Calculated properties

At the r2SCAN meta-GGA level, BiHgK2 (I4/mmm) shows a net spin moment of 0.00 μB/atom.
According to r2SCAN+rVV10, BrLuS (Pmmn) (remark: without LO-TO splitting) has a highest phonon wavenumber at q = 0 (without LO–TO splitting) of 328 cm⁻¹.